Relaxed structures from a DFT study of Pd on Zn's site in MgZnO2 (Pmc21)

They can include metastable forms and reference structures, such as a clean host or a free molecule. Learned potentials proposed many of the starting structures, and made any amorphous part.

A periodic cell (Mg40O80PdZn39, charge +2, atomic moments summing to 1.9 μB), relaxed in r2SCAN:
160
Lattice="13.0582 0 0 6.5291 5.614 -10.3053 6.5291 11.228 5.1527" pbc="T T T"
O 8.161 7.476 -9.444
Mg 6.514 4.547 -7.768
Mg 9.81 4.549 -7.766
Zn 11.556 7.532 -7.763
Zn 17.826 7.528 -7.763
Mg 9.861 10.328 -7.759
Mg 19.52 10.327 -7.761
Mg 13.065 4.641 -7.708
Mg 16.316 4.641 -7.708
Zn 14.688 7.482 -7.715
Mg 13.075 10.281 -7.706
Mg 16.305 10.28 -7.706
Pd 8.161 7.452 -7.407
O 6.396 6.475 -7.201
O 9.927 6.478 -7.202
O 21.22 9.471 -7.195
O 13.069 6.516 -7.089
O 16.308 6.516 -7.09
O 11.43 9.367 -7.128
O 14.689 9.355 -7.121
O 17.951 9.365 -7.13
O 13.063 12.157 -7.133
O 16.313 12.156 -7.134
O 19.583 12.156 -7.105
O 22.852 12.157 -7.105
O 8.161 7.471 -5.348
Mg 6.44 6.516 -5.178
Mg 9.882 6.516 -5.179
Zn 14.693 14.946 -5.182
Zn 4.882 3.728 -5.118
Zn 8.159 3.726 -5.136
Zn 11.438 3.726 -5.117
Zn 14.688 3.738 -5.122
Mg 13.073 6.562 -5.112
Mg 16.307 6.562 -5.113
Zn 11.444 9.364 -5.135
Zn 14.688 9.364 -5.13
Zn 17.938 9.365 -5.137
Zn 8.161 9.473 -5.131
Mg 13.065 12.193 -5.149
Mg 16.316 12.193 -5.149
Mg 19.58 12.201 -5.134
Mg 22.86 12.202 -5.134
Zn 17.97 14.968 -5.142
Zn 21.22 14.97 -5.128
Zn 24.471 14.971 -5.147
O 11.426 7.48 -4.556
O 17.953 7.48 -4.557
O 13.068 15.905 -4.56
O 16.315 15.906 -4.558
O 6.532 4.697 -4.541
O 9.788 4.697 -4.543
O 13.059 4.692 -4.515
O 16.319 4.692 -4.515
O 14.69 7.486 -4.545
O 9.797 10.309 -4.538
O 13.055 10.32 -4.536
O 16.325 10.319 -4.538
O 19.585 10.308 -4.538
O 11.435 13.094 -4.548
O 14.691 13.09 -4.546
O 17.947 13.091 -4.547
O 21.22 13.083 -4.547
O 19.587 15.926 -4.523
O 22.853 15.925 -4.524
Zn 8.161 1.866 -2.561
Zn 14.691 1.864 -2.556
Mg 6.528 4.637 -2.572
Mg 9.793 4.639 -2.575
Zn 11.452 7.493 -2.563
Zn 14.689 7.494 -2.561
Zn 17.929 7.493 -2.565
Mg 9.809 10.285 -2.56
Mg 13.06 10.28 -2.556
Mg 16.321 10.279 -2.558
Mg 19.572 10.285 -2.559
Zn 11.427 13.083 -2.559
Zn 14.693 13.078 -2.558
Zn 17.961 13.083 -2.559
Zn 21.223 13.099 -2.558
Zn 4.887 1.86 -2.544
Zn 11.432 1.86 -2.545
Mg 13.068 4.643 -2.543
Mg 16.311 4.643 -2.543
Zn 8.161 7.488 -2.143
O 4.896 3.752 -1.979
O 8.161 3.755 -1.975
O 11.423 3.753 -1.983
O 6.522 6.523 -1.974
O 9.8 6.523 -1.974
O 13.06 6.525 -1.969
O 16.32 6.525 -1.97
O 8.162 9.381 -1.994
O 11.424 9.363 -1.977
O 14.69 9.368 -1.978
O 17.957 9.363 -1.978
O 9.792 12.144 -1.954
O 16.328 12.149 -1.951
O 19.594 12.143 -1.955
O 11.414 14.967 -1.957
O 14.691 14.984 -1.974
O 17.968 14.966 -1.956
O 21.22 14.972 -1.955
O 14.69 3.729 -1.905
O 13.058 12.149 -1.95
Mg 6.541 0.943 -0.004
Mg 9.782 0.942 -0.003
Zn 4.911 3.744 -0.005
Zn 8.166 3.737 0.011
Zn 11.413 3.744 -0.009
Mg 6.491 6.541 0.039
Mg 9.832 6.541 0.04
Mg 13.066 6.581 -0.002
Mg 16.315 6.582 -0.001
Zn 11.434 9.363 0.02
Zn 14.692 9.358 0.013
Zn 17.95 9.362 0.019
Mg 9.798 12.191 0.016
Mg 13.059 12.18 0.025
Mg 16.324 12.18 0.024
Mg 19.586 12.191 0.014
Mg 3.271 0.948 0.077
Mg 13.052 0.948 0.076
Zn 14.692 3.761 0.067
Zn 8.163 9.412 0.063
O 8.161 7.472 0.515
O 4.912 1.864 0.592
O 8.162 1.856 0.609
O 11.411 1.864 0.592
O 3.279 4.699 0.597
O 6.532 4.682 0.629
O 9.796 4.682 0.629
O 13.045 4.698 0.596
O 11.437 7.475 0.601
O 14.69 7.471 0.605
O 17.944 7.475 0.602
O 9.804 10.321 0.631
O 13.062 10.305 0.616
O 16.322 10.305 0.615
O 19.58 10.321 0.629
O 11.425 13.084 0.62
O 14.692 13.088 0.605
O 17.958 13.082 0.62
O 21.221 13.083 0.619
Zn 8.158 7.49 2.548
Zn 4.897 7.504 2.593
Zn 11.421 7.504 2.593
Zn 14.687 7.497 2.593
Mg 6.523 10.297 2.611
Mg 9.8 10.296 2.613
Mg 13.064 10.272 2.586
Mg 16.315 10.272 2.585
O 8.161 9.363 3.138
O 11.429 9.376 3.178
O 14.69 9.369 3.189
O 17.952 9.377 3.175
O 13.057 12.144 3.186
O 16.321 12.143 3.187
O 9.777 12.162 3.26
O 19.602 12.164 3.259

A periodic cell (Mg40O80PdZn39, charge -1, atomic moments summing to 0.9 μB), relaxed in r2SCAN:
160
Lattice="13.0582 0 0 6.5291 5.614 -10.3053 6.5291 11.228 5.1527" pbc="T T T"
Mg 9.808 4.521 -7.767
Mg 9.804 10.289 -7.752
Mg 19.498 10.332 -7.777
Mg 6.525 4.638 -7.729
Mg 13.043 4.654 -7.722
Mg 16.326 4.657 -7.723
Zn 11.413 7.501 -7.739
Zn 14.685 7.486 -7.737
Zn 17.962 7.479 -7.722
Mg 13.064 10.283 -7.735
Mg 16.297 10.276 -7.743
Pd 8.633 7.736 -7.586
O 10.057 6.258 -7.061
O 6.365 6.431 -7.107
O 13.075 6.533 -7.142
O 16.286 6.529 -7.135
O 11.451 9.397 -7.13
O 14.682 9.373 -7.144
O 17.913 9.385 -7.147
O 21.139 9.718 -7.085
O 16.308 12.148 -7.136
O 13.062 12.151 -7.125
O 19.54 12.2 -7.14
O 22.873 12.176 -7.137
Zn 4.911 3.75 -5.165
Zn 8.158 3.736 -5.16
Zn 11.416 3.726 -5.162
Mg 6.539 6.568 -5.207
Mg 13.054 6.568 -5.176
Mg 16.333 6.573 -5.172
Zn 14.685 9.35 -5.154
Zn 8.146 9.363 -5.163
Zn 17.958 9.353 -5.161
Mg 13.053 12.167 -5.153
Mg 16.319 12.167 -5.162
Mg 19.59 12.16 -5.171
Mg 22.845 12.165 -5.167
Zn 17.966 14.948 -5.163
Zn 14.682 14.962 -5.157
Zn 14.689 3.749 -5.15
Mg 9.818 6.51 -5.146
Zn 11.411 9.352 -5.149
Zn 21.218 14.96 -5.145
Zn 24.48 14.961 -5.139
O 13.046 4.695 -4.565
O 16.332 4.699 -4.561
O 8.184 7.468 -4.577
O 11.429 7.472 -4.555
O 14.69 7.468 -4.571
O 17.962 7.478 -4.557
O 11.42 13.067 -4.568
O 14.689 13.07 -4.57
O 17.955 13.062 -4.576
O 21.216 13.072 -4.567
O 13.056 15.901 -4.559
O 16.329 15.89 -4.579
O 9.79 4.649 -4.515
O 6.54 4.691 -4.542
O 9.791 10.306 -4.526
O 13.056 10.3 -4.54
O 16.314 10.301 -4.547
O 19.568 10.306 -4.517
O 19.585 15.91 -4.55
O 22.848 15.916 -4.549
Zn 4.901 1.87 -2.564
Zn 8.164 1.863 -2.573
Zn 11.434 1.861 -2.553
Mg 9.787 4.639 -2.56
Mg 6.529 4.659 -2.581
Mg 13.052 4.661 -2.588
Mg 16.324 4.665 -2.585
Zn 8.161 7.475 -2.592
Zn 11.417 7.482 -2.579
Zn 14.689 7.471 -2.589
Zn 17.962 7.48 -2.585
Mg 13.055 10.25 -2.574
Mg 16.322 10.247 -2.578
Mg 9.785 10.266 -2.564
Mg 19.59 10.253 -2.56
Zn 14.679 13.048 -2.578
Zn 17.975 13.024 -2.587
Zn 11.414 13.063 -2.576
Zn 21.22 13.09 -2.572
Zn 14.69 1.882 -2.523
O 8.151 3.743 -1.986
O 4.897 3.758 -1.997
O 11.426 3.751 -1.994
O 14.689 3.781 -2.004
O 6.533 6.529 -1.972
O 9.79 6.52 -1.979
O 13.052 6.536 -1.986
O 16.326 6.539 -1.98
O 8.162 9.348 -1.974
O 11.418 9.362 -1.982
O 14.688 9.351 -1.985
O 17.955 9.359 -1.972
O 9.781 12.13 -1.951
O 13.047 12.114 -1.968
O 16.322 12.112 -1.968
O 11.41 14.93 -1.998
O 14.68 14.919 -1.994
O 17.985 14.881 -1.994
O 21.216 14.97 -1.989
O 19.609 12.114 -1.949
Mg 6.541 0.942 -0.002
Mg 3.279 0.952 0.025
Mg 9.796 0.951 0.005
Zn 4.893 3.745 -0.003
Zn 8.157 3.744 -0.002
Zn 11.425 3.744 -0.006
Zn 14.697 3.757 0.01
Mg 6.529 6.572 -0.007
Mg 9.786 6.573 -0.011
Mg 13.055 6.588 -0.02
Mg 16.327 6.591 -0.01
Zn 8.162 9.361 0.015
Zn 11.42 9.369 0.003
Zn 14.695 9.358 0.006
Zn 17.965 9.364 0.014
Mg 9.788 12.195 0.021
Mg 13.056 12.178 0.003
Mg 16.326 12.173 0.007
Mg 19.596 12.185 0.019
Mg 13.077 0.969 0.082
O 1.663 1.888 0.499
O 4.928 1.865 0.566
O 8.164 1.864 0.574
O 11.409 1.875 0.576
O 3.282 4.73 0.577
O 6.531 4.705 0.601
O 9.786 4.706 0.591
O 13.041 4.723 0.567
O 8.159 7.476 0.586
O 11.415 7.483 0.569
O 14.688 7.479 0.582
O 17.965 7.482 0.587
O 9.791 10.316 0.614
O 13.059 10.305 0.605
O 16.325 10.302 0.614
O 19.592 10.313 0.627
O 11.431 13.089 0.593
O 14.691 13.072 0.589
O 17.957 13.07 0.605
O 21.218 13.097 0.619
Zn 4.908 7.498 2.58
Zn 8.151 7.491 2.574
Zn 11.394 7.51 2.56
Zn 14.685 7.462 2.577
Mg 6.527 10.293 2.605
Mg 9.788 10.288 2.589
Mg 13.062 10.265 2.575
Mg 16.319 10.265 2.586
O 8.159 9.368 3.156
O 11.42 9.381 3.154
O 14.689 9.358 3.167
O 17.957 9.376 3.172
O 9.805 12.148 3.187
O 13.063 12.134 3.176
O 16.32 12.137 3.183
O 19.586 12.151 3.223

A periodic cell (Mg40O80PdZn39, charge +1, atomic moments summing to 2.8 μB), relaxed in r2SCAN:
160
Lattice="13.0582 0 0 6.5291 5.614 -10.3053 6.5291 11.228 5.1527" pbc="T T T"
Mg 6.513 4.597 -7.746
Mg 9.809 4.599 -7.745
Mg 13.062 4.651 -7.733
Mg 16.318 4.652 -7.733
Zn 11.501 7.508 -7.743
Zn 14.69 7.494 -7.732
Zn 17.884 7.507 -7.742
Mg 9.83 10.315 -7.74
Mg 13.064 10.285 -7.731
Mg 16.315 10.284 -7.73
Mg 19.55 10.314 -7.739
Pd 8.16 7.457 -7.636
O 6.435 6.487 -7.093
O 9.888 6.49 -7.094
O 13.07 6.525 -7.119
O 16.311 6.526 -7.119
O 11.425 9.368 -7.14
O 14.689 9.37 -7.142
O 17.954 9.367 -7.141
O 21.219 9.442 -7.112
O 13.056 12.15 -7.124
O 16.315 12.15 -7.125
O 19.579 12.162 -7.122
O 22.852 12.162 -7.122
Zn 14.692 3.747 -5.162
Mg 13.059 12.193 -5.151
Mg 16.319 12.194 -5.151
Zn 14.687 14.973 -5.167
Zn 17.955 14.975 -5.162
Zn 21.216 14.976 -5.152
Zn 24.475 14.976 -5.162
Zn 4.882 3.736 -5.149
Zn 8.159 3.735 -5.14
Zn 11.437 3.737 -5.149
Mg 6.497 6.55 -5.087
Mg 9.822 6.55 -5.088
Mg 13.067 6.567 -5.144
Mg 16.311 6.569 -5.143
Zn 8.16 9.397 -5.084
Zn 11.436 9.363 -5.141
Zn 14.687 9.362 -5.147
Zn 17.939 9.364 -5.141
Mg 19.582 12.198 -5.148
Mg 22.853 12.199 -5.148
O 8.16 7.475 -4.624
O 11.439 7.481 -4.56
O 14.689 7.481 -4.562
O 17.94 7.482 -4.56
O 11.428 13.099 -4.562
O 14.689 13.101 -4.559
O 17.951 13.098 -4.562
O 21.218 13.094 -4.562
O 19.582 15.929 -4.55
O 22.851 15.93 -4.55
O 6.522 4.68 -4.542
O 9.797 4.68 -4.542
O 13.061 4.697 -4.549
O 16.319 4.699 -4.548
O 9.803 10.318 -4.549
O 13.059 10.32 -4.549
O 16.317 10.32 -4.55
O 19.575 10.318 -4.549
O 13.058 15.931 -4.549
O 16.317 15.932 -4.549
Zn 4.904 1.868 -2.585
Zn 8.165 1.865 -2.573
Zn 11.43 1.868 -2.585
Zn 14.694 1.864 -2.599
Mg 6.528 4.642 -2.568
Mg 9.794 4.644 -2.568
Mg 13.057 4.656 -2.581
Mg 16.323 4.656 -2.579
Zn 8.158 7.48 -2.585
Zn 11.437 7.491 -2.565
Zn 14.686 7.489 -2.573
Zn 17.939 7.49 -2.565
Mg 9.8 10.272 -2.57
Mg 13.062 10.275 -2.575
Mg 16.319 10.275 -2.575
Mg 19.58 10.272 -2.57
Zn 11.426 13.082 -2.572
Zn 14.695 13.089 -2.568
Zn 17.963 13.084 -2.572
Zn 21.224 13.095 -2.57
O 4.892 3.747 -1.986
O 8.161 3.747 -1.982
O 11.43 3.748 -1.987
O 14.69 3.744 -1.991
O 6.528 6.529 -1.999
O 9.789 6.531 -1.999
O 13.059 6.525 -1.974
O 16.317 6.526 -1.974
O 8.162 9.357 -2.014
O 11.431 9.368 -1.988
O 14.691 9.368 -1.986
O 17.95 9.368 -1.988
O 9.795 12.139 -1.977
O 13.063 12.147 -1.97
O 16.325 12.147 -1.97
O 19.593 12.14 -1.977
O 11.413 14.969 -1.986
O 14.69 14.99 -1.983
O 17.967 14.97 -1.985
O 21.219 14.98 -1.995
Mg 3.289 0.943 -0.025
Mg 13.035 0.942 -0.025
Mg 6.534 0.955 -0.008
Mg 9.79 0.955 -0.007
Zn 8.163 3.746 0.004
Zn 4.901 3.751 -0.004
Zn 11.422 3.751 -0.005
Zn 14.689 3.784 -0.024
Mg 6.528 6.573 -0.015
Mg 9.793 6.574 -0.015
Mg 13.059 6.578 -0.004
Mg 16.32 6.579 -0.004
Zn 8.166 9.359 -0.013
Zn 11.433 9.361 0.004
Zn 14.695 9.361 0.005
Zn 17.956 9.361 0.004
Mg 9.795 12.183 -0.007
Mg 13.061 12.181 0.002
Mg 16.326 12.182 0.002
Mg 19.591 12.183 -0.008
O 1.633 1.869 0.571
O 4.896 1.863 0.591
O 8.162 1.862 0.589
O 11.429 1.863 0.591
O 3.261 4.697 0.604
O 6.528 4.701 0.6
O 9.796 4.702 0.6
O 13.06 4.697 0.605
O 8.161 7.475 0.573
O 11.424 7.474 0.582
O 14.69 7.476 0.591
O 17.956 7.474 0.582
O 9.794 10.31 0.591
O 13.061 10.311 0.604
O 16.326 10.312 0.604
O 19.594 10.31 0.59
O 11.426 13.084 0.585
O 14.693 13.085 0.59
O 17.961 13.085 0.585
O 21.222 13.092 0.575
Zn 4.903 7.495 2.573
Zn 8.155 7.485 2.565
Zn 11.411 7.493 2.572
Zn 14.686 7.497 2.579
Mg 6.532 10.269 2.56
Mg 9.79 10.269 2.561
Mg 13.057 10.273 2.574
Mg 16.322 10.274 2.574
O 8.161 9.367 3.156
O 11.421 9.372 3.159
O 14.69 9.374 3.166
O 17.958 9.374 3.159
O 9.793 12.144 3.17
O 13.058 12.145 3.178
O 16.329 12.147 3.178
O 19.594 12.143 3.17

A periodic cell (Mg16O32PdZn15, atomic moments summing to 1.9 μB), relaxed in r2SCAN:
64
Lattice="-6.5291 5.614 5.1527 -6.5291 5.614 -5.1527 -6.5291 -5.614 5.1527" pbc="T T T"
Mg -6.545 4.56 -2.611
Mg -9.782 4.664 -2.558
O -8.183 3.704 -1.99
O -4.891 3.734 -1.991
O -9.811 6.541 -1.978
Mg -9.796 0.957 0.005
Mg -6.531 0.963 -0.009
Mg -3.255 0.958 -0.004
Zn -8.147 3.739 -0.008
Zn -4.893 3.74 -0.004
Zn -11.418 3.764 -0.005
Mg -9.79 6.591 -0.014
Zn -11.412 9.351 0
O -11.432 1.879 0.548
O -8.164 1.857 0.585
O -4.892 1.853 0.575
O -13.055 4.712 0.59
O -9.774 4.715 0.57
O -6.519 4.666 0.64
O -11.425 7.472 0.594
O -13.054 10.296 0.576
Mg -9.725 4.719 2.537
Mg -9.798 -0.978 2.558
Mg -6.527 -0.943 2.577
Zn -14.698 1.856 2.57
Zn -8.161 1.875 2.569
Zn -4.902 1.864 2.56
Mg -16.31 4.636 2.58
Mg -6.505 4.641 2.6
Mg -13.055 4.705 2.558
Zn -14.715 7.459 2.564
Zn -11.413 7.461 2.585
Pd -11.541 1.914 2.712
O -4.896 -1.859 3.15
O -8.152 -1.846 3.166
O -13.239 0.727 3.238
O -9.728 0.869 3.194
O -6.527 0.927 3.175
O -14.659 3.744 3.155
O -4.876 3.737 3.169
O -8.149 3.754 3.162
O -11.367 4.002 3.197
O -16.339 6.509 3.174
O -13.073 6.558 3.175
O -9.753 6.57 3.18
Mg -6.529 -4.667 5.148
Mg -6.529 0.97 5.142
Zn -14.672 3.747 5.149
Zn -8.174 3.741 5.146
Zn -8.156 -1.866 5.153
Mg -13.087 0.911 5.185
Mg -9.795 0.943 5.157
Zn -11.408 3.789 5.16
O -8.151 -3.75 5.738
O -14.69 1.87 5.747
O -11.441 1.869 5.696
O -8.17 1.856 5.731
O -16.312 4.693 5.741
O -9.793 -0.925 5.764
O -13.056 4.71 5.762
O -9.771 4.71 5.781
Zn -14.663 1.896 7.733
Zn -11.423 1.873 7.723
O -13.046 0.911 8.321

A periodic cell (Mg16O32PdZn15, charge +2, net moment 2 μB), relaxed in HSE06:
64
Lattice="-6.5291 5.614 5.1527 -6.5291 5.614 -5.1527 -6.5291 -5.614 5.1527" pbc="T T T"
Mg -6.534 4.548 -2.629
Mg -9.79 4.669 -2.555
O -8.172 3.744 -1.988
O -4.898 3.751 -1.969
O -9.804 6.535 -1.96
Mg -6.521 0.953 -0.008
Mg -3.276 0.953 -0.008
Zn -8.142 3.747 -0.012
Zn -4.899 3.738 0.021
Mg -13.054 6.59 0.011
Mg -9.801 6.59 0.011
Zn -11.428 9.335 -0.025
Mg -13.093 0.931 0.111
Mg -9.761 0.93 0.111
Zn -11.428 3.801 0.086
O -8.139 1.874 0.58
O -4.899 1.857 0.588
O -13.081 4.702 0.577
O -9.774 4.702 0.576
O -6.524 4.71 0.624
O -11.428 7.477 0.609
O -13.063 10.276 0.582
O -11.427 1.862 0.831
Mg -9.792 -1.066 2.524
Zn -14.817 1.93 2.528
Zn -8.038 1.93 2.528
Mg -13.131 4.711 2.525
Mg -9.724 4.711 2.525
Mg -6.536 -0.946 2.598
Zn -4.898 1.872 2.566
Mg -16.338 4.671 2.602
Mg -6.517 4.67 2.602
Zn -14.699 7.484 2.591
Zn -11.427 7.475 2.587
Pd -11.429 1.854 2.862
O -13.155 0.873 3.069
O -9.701 0.874 3.069
O -11.427 3.835 3.073
O -8.155 -1.87 3.164
O -4.898 -1.866 3.207
O -6.522 0.921 3.193
O -4.898 3.747 3.155
O -14.694 3.76 3.167
O -8.162 3.76 3.167
O -16.344 6.548 3.248
O -13.069 6.538 3.177
O -9.786 6.539 3.177
O -11.427 1.861 4.89
Zn -8.184 -1.867 5.141
Mg -13.143 0.897 5.097
Mg -9.711 0.896 5.097
Zn -11.428 3.857 5.145
Zn -14.68 3.735 5.151
Zn -8.175 3.735 5.151
O -8.187 -3.74 5.732
O -16.321 4.661 5.735
O -9.803 -0.905 5.776
O -14.673 1.858 5.754
O -8.182 1.858 5.754
O -13.05 4.685 5.769
O -9.806 4.685 5.768
Zn -14.685 1.87 7.744
Zn -11.427 1.879 8.112
O -13.04 0.934 8.4

A periodic cell (Mg16O32PdZn15, charge +1, net moment 3 μB), relaxed in HSE06:
64
Lattice="-6.5291 5.614 5.1527 -6.5291 5.614 -5.1527 -6.5291 -5.614 5.1527" pbc="T T T"
Mg -6.541 4.606 -2.596
O -8.171 3.748 -1.986
O -4.899 3.76 -1.987
O -9.8 6.529 -1.97
Mg -9.773 0.939 -0.032
Mg -6.528 0.962 0
Mg -3.269 0.962 0
Zn -8.165 3.744 -0.004
Zn -4.898 3.742 0.004
Zn -11.428 3.788 -0.03
Mg -13.053 6.577 0.002
Mg -9.802 6.577 0.002
Zn -11.428 9.354 -0.002
O -11.428 1.866 0.569
O -8.171 1.86 0.586
O -4.899 1.863 0.59
O -13.057 4.696 0.598
O -9.799 4.696 0.597
O -6.536 4.681 0.609
O -11.428 7.481 0.597
O -13.06 10.313 0.595
Mg -9.785 -1.007 2.557
Mg -6.534 -0.953 2.577
Mg -3.264 -0.953 2.577
Zn -14.755 1.892 2.555
Pd -11.427 1.856 2.645
Zn -8.1 1.892 2.555
Zn -4.898 1.867 2.573
Mg -6.523 4.647 2.58
Mg -13.097 4.699 2.56
Mg -9.758 4.699 2.56
Zn -14.691 7.488 2.577
Zn -11.427 7.485 2.58
O -4.898 -1.872 3.147
O -8.155 -1.866 3.167
O -13.123 0.887 3.201
O -9.732 0.887 3.201
O -6.525 0.915 3.182
O -4.899 3.742 3.169
O -14.688 3.75 3.163
O -11.427 3.816 3.18
O -8.167 3.75 3.163
O -16.331 6.532 3.153
O -13.062 6.546 3.183
O -9.793 6.546 3.183
Mg -6.553 -4.675 5.12
Zn -8.161 -1.87 5.149
Mg -13.082 0.937 5.211
Mg -9.773 0.937 5.211
Zn -14.69 3.744 5.152
Zn -8.165 3.744 5.152
Zn -11.428 3.776 5.213
O -8.155 -3.754 5.739
O -14.7 1.867 5.744
O -11.427 1.864 5.685
O -8.155 1.867 5.745
O -16.324 4.699 5.748
O -9.791 -0.933 5.762
O -13.065 4.701 5.755
O -9.79 4.701 5.755
Mg -9.803 -0.967 7.733
Zn -14.693 1.874 7.73
Zn -11.428 1.867 7.707
O -13.053 0.918 8.305

A periodic cell (Mg16O32PdZn15, net moment 2 μB), relaxed in HSE06:
64
Lattice="-6.5291 5.614 5.1527 -6.5291 5.614 -5.1527 -6.5291 -5.614 5.1527" pbc="T T T"
Mg -6.53 4.637 -2.59
Mg -9.796 4.674 -2.573
O -4.903 3.736 -1.991
O -8.173 3.763 -1.985
O -9.795 6.544 -1.975
Mg -9.791 0.943 -0.008
Mg -13.054 0.952 0.003
Mg -6.538 0.955 -0.002
Mg -3.262 0.96 -0.003
Zn -8.17 3.747 0.001
Zn -4.903 3.739 -0.005
Zn -11.436 3.767 -0.007
Mg -9.794 6.581 -0.006
Zn -11.439 9.348 -0.002
O -11.417 1.878 0.549
O -8.171 1.864 0.587
O -4.901 1.855 0.576
O -13.079 4.71 0.574
O -9.799 4.707 0.593
O -6.533 4.684 0.613
O -11.426 7.473 0.596
O -13.068 10.303 0.591
Mg -9.777 -1.045 2.545
Mg -13.123 4.72 2.543
Mg -6.537 -0.949 2.594
Zn -14.695 1.878 2.568
Zn -8.139 1.852 2.57
Zn -4.889 1.867 2.561
Mg -16.345 4.648 2.598
Mg -6.542 4.642 2.583
Mg -9.796 4.71 2.563
Zn -14.714 7.507 2.576
Zn -11.438 7.464 2.585
Pd -11.338 1.905 2.692
O -8.14 -1.905 3.164
O -4.896 -1.864 3.151
O -9.627 0.745 3.227
O -13.123 0.872 3.198
O -6.504 0.925 3.177
O -8.192 3.741 3.155
O -4.915 3.739 3.168
O -14.703 3.754 3.163
O -11.482 3.988 3.194
O -16.336 6.532 3.165
O -13.095 6.572 3.181
O -9.779 6.563 3.179
Zn -8.175 -1.878 5.143
Mg -6.53 0.971 5.143
Zn -14.679 3.739 5.146
Zn -8.181 3.747 5.147
Mg -13.062 0.938 5.164
Mg -9.764 0.91 5.18
Zn -11.441 3.793 5.162
O -8.156 -3.757 5.739
O -14.685 1.859 5.737
O -11.411 1.871 5.683
O -8.16 1.87 5.744
O -16.328 4.678 5.729
O -9.803 -0.952 5.786
O -13.081 4.706 5.78
O -9.793 4.707 5.764
Zn -14.666 1.85 7.723
Zn -11.427 1.875 7.708
O -13.039 0.904 8.324

A periodic cell (Mg16O32PdZn15, charge -1, net moment 1 μB), relaxed in HSE06:
64
Lattice="-6.5291 5.614 5.1527 -6.5291 5.614 -5.1527 -6.5291 -5.614 5.1527" pbc="T T T"
Mg -6.546 4.647 -2.582
O -8.193 3.736 -1.997
O -4.915 3.711 -2.005
O -9.833 6.555 -1.987
Mg -6.539 0.941 -0.026
Mg -3.266 0.946 -0.024
Mg -9.796 0.955 0.001
Zn -4.913 3.738 -0.021
Zn -11.434 3.756 -0.007
Zn -8.165 3.756 -0.015
Mg -9.787 6.588 -0.024
Zn -11.45 9.349 -0.011
Mg -13.044 0.961 0.054
O -4.906 1.849 0.55
O -11.409 1.888 0.465
O -8.152 1.868 0.562
O -13.092 4.716 0.553
O -9.792 4.723 0.573
O -6.527 4.689 0.613
O -11.433 7.468 0.581
O -13.072 10.29 0.593
Mg -9.789 -1.067 2.528
Zn -4.905 1.869 2.538
Mg -13.148 4.708 2.521
Mg -9.802 4.672 2.548
Mg -6.555 -0.939 2.595
Mg -3.271 -0.928 2.582
Zn -14.68 1.856 2.567
Zn -8.169 1.872 2.551
Mg -6.533 4.664 2.579
Zn -11.443 7.437 2.571
Zn -14.733 7.495 2.562
Pd -11.011 2.1 2.692
O -4.907 -1.841 3.137
O -8.145 -1.925 3.151
O -9.541 0.668 3.241
O -13.235 0.811 3.211
O -6.511 0.939 3.162
O -4.92 3.739 3.159
O -14.724 3.753 3.152
O -8.162 3.764 3.159
O -11.513 4.09 3.226
O -16.335 6.517 3.165
O -9.778 6.546 3.159
O -13.112 6.566 3.158
Zn -8.188 -1.881 5.127
Mg -13.052 0.949 5.105
Mg -6.543 0.975 5.121
Zn -14.681 3.733 5.133
Zn -8.187 3.749 5.144
Mg -9.785 0.906 5.16
Zn -11.454 3.771 5.159
O -8.178 -3.753 5.722
O -14.682 1.862 5.739
O -11.417 1.868 5.73
O -8.173 1.867 5.731
O -16.333 4.671 5.715
O -9.816 -0.957 5.784
O -13.095 4.706 5.783
O -9.799 4.704 5.766
Mg -9.826 -0.968 7.744
Zn -14.657 1.828 7.719
Zn -11.434 1.88 7.743
O -13.044 0.902 8.355

A periodic cell (Mg16O32PdZn15, charge -2), relaxed in HSE06 with forces of up to 0.13 eV/Å left:
64
Lattice="-6.5291 5.614 5.1527 -6.5291 5.614 -5.1527 -6.5291 -5.614 5.1527" pbc="T T T"
Mg -6.545 4.644 -2.578
O -8.195 3.742 -1.999
O -4.916 3.688 -2.021
O -9.841 6.559 -2.004
Mg -13.079 0.948 0.042
Mg -6.532 0.922 -0.032
Mg -3.278 0.935 -0.044
Mg -9.802 0.959 0.031
Zn -8.166 3.742 -0.016
Zn -4.896 3.736 -0.039
Zn -11.431 3.753 0.04
Mg -9.796 6.584 -0.042
Zn -11.457 9.351 -0.022
O -11.446 1.87 0.26
O -4.904 1.846 0.54
O -13.112 4.73 0.541
O -8.137 1.858 0.556
O -9.775 4.733 0.573
O -6.515 4.686 0.57
O -11.447 7.458 0.558
O -13.072 10.281 0.603
Mg -9.794 -1.091 2.513
Zn -4.919 1.875 2.529
Mg -13.152 4.706 2.503
Mg -6.48 4.688 2.531
Mg -6.558 -0.937 2.573
Mg -3.274 -0.929 2.571
Zn -14.679 1.857 2.559
Zn -8.228 1.923 2.561
Mg -9.767 4.637 2.556
Zn -11.452 7.411 2.551
Zn -14.739 7.5 2.561
Pd -10.81 2.201 2.957
O -8.145 -1.939 3.132
O -6.533 0.953 3.13
O -4.896 3.747 3.147
O -14.72 3.751 3.141
O -9.784 6.539 3.14
O -4.909 -1.781 3.164
O -9.529 0.612 3.247
O -13.247 0.807 3.206
O -8.067 3.824 3.152
O -11.516 4.128 3.191
O -16.296 6.497 3.188
O -13.117 6.561 3.151
Zn -8.199 -1.871 5.107
Mg -13.04 0.965 5.1
Mg -9.84 0.969 5.148
Mg -6.569 0.978 5.089
Zn -14.666 3.733 5.122
Zn -11.406 3.661 5.118
Zn -8.193 3.741 5.115
O -8.205 -3.747 5.716
O -14.696 1.857 5.718
O -8.18 1.87 5.736
O -16.331 4.657 5.707
O -9.819 -0.936 5.77
O -13.068 4.681 5.759
O -9.796 4.703 5.759
O -11.471 1.822 5.913
Mg -9.809 -0.959 7.729
Zn -14.66 1.815 7.697
Zn -11.438 1.899 7.91
O -13.088 0.882 8.357
